As measured, TiB2 (P6/mmm) has a resistivity of 7 μΩ cm and a resistivity of 6.5 μΩ cm (single crystal, along c, 293 K). AlB2-type TiB2 (P6/mmm) was studied in r2SCAN meta-GGA, where its lowest optical phonon frequency at Γ (imaginary shown as negative) equals 519.4 cm-1, its phonon-limited in-plane resistivity ρ_ab at 300 K equals 6.399 μΩ·cm, its c-axis electron-phonon resistivity at 300 K equals 8.084 μΩ·cm, its λ_e-ph equals 0.126 and its electron mean free path (EMFP) at 300 K equals 37.43 nm.